Simulation summary

Formula; Symmetry; Theory; Atomic volume [A^3/atom]
Ti6Sn2N; P-3m1, #164; r2SCAN; 16.2
In3Te4; P-43m; r2SCAN+rVV10; 36.8